DFT results

Σ15 (5-12)[11-2] symmetric tilt grain boundary in diamond-cubic Si by GGA-PBEsol (remark: from thin grains and few k-points, so it can be tenths of an eV off; may depend on the cell's size) => EHO − E_VBM(bulk) -0.10 eV, lowest empty level referenced to the bulk CBM 0.17 eV